Calculated properties

DFT (PBE) run on Ca3Ru2O7 (I4/mmm) finished: average volume per atom = 12.5 Å³ per atom
PBE0 run on Mg3H4O5 (P-3m1), +2.4% uniaxial strain along [1-100] finished: calculated electronic band gap = 6.39 eV